DFT results

Compound, Case, Functional, Remark, Potential energy (relative to the slab at rest and the projectile far away) [eV]
bare TiN(100) surface, "one impact of a neutral 25 eV Kr atom, incident along the normal, aimed at a point 0.1 Å from the highest Ti atom, on a line that passes 0.10 Å from Ti 0.2 Å below the top and 0.10 Å from N 2.2 Å below the top, slab at 0 K, at the moment of the greatest force on the projectile", PBEsol on r2SCAN geometries, "not checked against measurements; one trajectory, not a mean", 11.13